Calculated properties

Crystal	Symmetry	Case	Method	Remark	Result
SnAs3	Pmm2	-	LDA	doubtful	Fermi-surface average of v_F 6.031 10⁵ m/s
ScZrRuCo	No. 99	-1.2% biaxial strain parallel to (100)	optPBE-vdW	doubtful	Fermi-surface average of v_F 3.419 10⁵ m/s
PdNiAuIn	No. 47	-1% biaxial strain parallel to (001)	WC	doubtful	Fermi-surface average of v_F 4.028 10⁵ m/s
In2PtAg	No. 123	-	r2SCAN	doubtful	Fermi-surface average of v_F 10.81 10⁵ m/s
PdNi2Sn	P4/mmm	-	AM05	-	Fermi-surface average of v_F 1.588 10⁵ m/s
L12 Ni3Ge	No. 221	-4.5% biaxial strain parallel to (111)	rVV10	-	Fermi-surface average of v_F 1.583 10⁵ m/s; elastic strain energy 61.69 meV/atom; ⟨σ_∥⟩ (tension positive) -20.87 GPa
NiAl3	Pmmm	-	LDA	doubtful	Fermi-surface average of v_F 7.492 10⁵ m/s
In2SbS	No. 123	-	HSE06	doubtful	Fermi-surface average of v_F 10.72 10⁵ m/s
MgZr3	No. 221	-	r2SCAN	doubtful	Fermi-surface average of v_F 2.005 10⁵ m/s
LaBr2	R3m	+2.4% biaxial strain in the (0001) plane, other dimensions held	HSE06+D3(BJ)	-	Fermi-surface average of v_F 1.470 10⁵ m/s; elastic strain energy 7.988 meV/atom; ⟨σ_∥⟩ (tension positive) 1.587 GPa
InMg	P4/mmm	-	WC	doubtful	Fermi-surface average of v_F 12.71 10⁵ m/s
AgAuSn2	No. 123	-	LDA	doubtful	Fermi-surface average of v_F 8.729 10⁵ m/s
GeSb	No. 225	cell parameters taken from AuSb	LDA	doubtful	Fermi-surface average of v_F 15.00 10⁵ m/s
PtSi2	Fm-3m	-	rMS-RPBEl	doubtful	Fermi-surface average of v_F 7.208 10⁵ m/s
L12 FePd3	Pm-3m	-	WC	doubtful	Fermi-surface average of v_F 2.771 10⁵ m/s
In2AgZn	No. 6	-	PBEsol	doubtful	Fermi-surface average of v_F 11.32 10⁵ m/s
TaHfMoRh	No. 99	cell parameters taken from TaNbMoRh	SCAN	doubtful	Fermi-surface average of v_F 3.482 10⁵ m/s
SiSn	No. 166	ε_[0001] = -1%, uniaxial	LDA	doubtful	Fermi-surface average of v_F 4.496 10⁵ m/s
LiCu3	No. 221	-	mBEEF	doubtful	Fermi-surface average of v_F 7.855 10⁵ m/s
BiSbAs2	No. 160	ε_[1-100] = -1%, uniaxial	r2SCAN+D3(BJ)	doubtful	Fermi-surface average of v_F 5.024 10⁵ m/s
AgNi2Ga	No. 123	-	optB88-vdW	doubtful	Fermi-surface average of v_F 3.559 10⁵ m/s
NbGa	No. 63	-	PBEsol	-	Fermi-surface average of v_F 4.495 10⁵ m/s
MoAl	No. 227	-	LDA	doubtful	Fermi-surface average of v_F 4.518 10⁵ m/s
PtCdAgZn	No. 99	cell parameters taken from PtAuAgZn	r2SCAN	doubtful	Fermi-surface average of v_F 8.775 10⁵ m/s